DFT results

Compound; Case; Method; Remark; Lattice thermal conductivity κ_L at 300 K including only the force-constant perturbation of the defect [W m⁻¹ K⁻¹]
β-silicon carbide; niobium substitutional on carbon, charge state +1, off-center Nb, free-carrier scattering neglected, defect concentration 1×10²⁰ cm⁻³; PBEsol (partly with r2SCAN force constants) + T-matrix and Boltzmann transport; "the same calculation in r2SCAN missed its lab check on dopants that give free carriers; the defect's scattering is probably a little low; may not be converged in the phonon mesh; from a small supercell, whose images affect the defect strongly"; 197